## Langmuir–Hinshelwood step Zn(C2H5)* + WOF4* → Zn(C2H5)F* + WOF3* on W(110)
RPBE//rev-vdW-DF2 results
remark: this method puts whole depositions too far uphill; an adsorbate has partly split
reaction energy with each species adsorbed separately: -0.69 eV

## amorphous InGaZnO4 with 6.9 OH/nm², band of the torsion of OH bonded to Ga (mixed with the rock of CH3 bonded to Sn; one mode per cell) at the reacting site after the step O-SnMe3* + H2O → O-SnMe2(OH)* + CH4 (earlier: SnMe4 binds at O-H and loses Me as CH4), 1.2 nm² cell
r²SCAN+rVV10 results
remark: one small patch, and a learned potential made the glass; the product may have lower forms
relative contribution of the named vibration to the band: 61 %

## reaction Ta(N(CH3)2)5* + H* → Ta(N(CH3)2)4* + HN(CH3)2* on N-terminated ε-TaN(10-11)
RPBE//rev-vdW-DF2 results
remark: the barrier may be far too high, as the path may not begin at the reactant's lowest pose; only an estimate, as no saddle converged
activation energy Ea (reference: reactants adsorbed separately): 1.61 eV

## wurtzite aluminium nitride [P63mc], S-Mg pair (S_N–Mg_Al), charge +1, spin 1/2, about Cs symmetry, nucleus: N with 3 Al at 1.90 to 1.96 Å and 1 Mg at 2.12 Å, with the most spin
DD-PBE0 on HSE06 geometries results
¹⁴N isotropic hyperfine coupling constant: 17.4 MHz
dipolar hyperfine coupling T of ¹⁴N (A∥ = A_iso + 2T): 32.9 MHz
¹⁴N nuclear quadrupole coupling constant: 5.25 MHz
N↑ − N↓ in the atom's Voronoi cell: 0.695 electrons